Computed values

Q: What does r2SCAN give for AgAl5Co2Cu2 in Cm?
A: The mean atomic volume is 14 Å³/atom.